Calculations on the SiH₃N(CH₃)₂ adsorbate on the CoSi(100) slab with mixed Co–Si termination and a pre-existing Cl adlayer of 8.5 atoms/nm² (slab cell with a surface area of 1.17 nm²) with optB88-vdW//rev-vdW-DF2 (remark: the same calculation in rev-vdW-DF2 missed its lab check on clean surfaces; the surface itself rearranges) yield an adsorption energy E_ads (negative = bound) of -0.56 eV.